{"compound": "ZrSe3", "space_group": "P21/m", "system": "Mo_Zr center, on 1 of 12 sublattice sites", "method": "rVV10", "remark": "doubtful: the moment doesn't fit the electron count, so bands are partly filled on this k-mesh", "near-Fermi-level density of states (DOS, window half-width ≈ 0.4 eV) [states/eV per atom]": 0.170, "spin polarization near the Fermi level [%]": 3.41, "net spin magnetic moment per cell [Bohr magnetons]": 0.905, "maximum local spin moment [Bohr magnetons]": 0.765}
{"compound": "ZrY2CaP4", "space_group": "P2/m", "system": "Zr_Ca^× center, 32-atom supercell", "method": "DFT (PBEsol)", "near-Fermi-level density of states (DOS, window half-width ≈ 0.4 eV) [states/eV per atom]": 0.194}
{"compound": "Pt3Au2Cu4", "space_group": "C2/m", "method": "HSE06 hybrid DFT", "near-Fermi-level density of states (DOS, window half-width ≈ 0.4 eV) [states/eV per atom]": 0.276}
{"compound": "AlGa3Ni3Pd", "space_group": "R3", "system": "Ga_Pd^× center, 32-atom supercell", "method": "DFT (PBEsol)", "near-Fermi-level density of states (DOS, window half-width ≈ 0.4 eV) [states/eV per atom]": 0.240}
{"compound": "NiMn2Te4", "space_group": "I41/amd", "method": "AM05", "near-Fermi-level density of states (DOS, window half-width ≈ 0.4 eV) [states/eV per atom]": 0.689, "spin polarization near the Fermi level [%]": -19.09, "maximum local spin moment [Bohr magnetons]": 2.908}
{"compound": "TiTa5Nb6", "space_group": "Immm", "method": "r2SCAN meta-GGA", "near-Fermi-level density of states (DOS, window half-width ≈ 0.4 eV) [states/eV per atom]": 1.411}
{"compound": "NiPdGe", "space_group": "P4/nmm", "method": "HSE06 hybrid DFT", "near-Fermi-level density of states (DOS, window half-width ≈ 0.4 eV) [states/eV per atom]": 0.143}
{"compound": "AgPdCa4", "space_group": "P4/mmm", "method": "HSE06 hybrid DFT", "near-Fermi-level density of states (DOS, window half-width ≈ 0.4 eV) [states/eV per atom]": 0.441}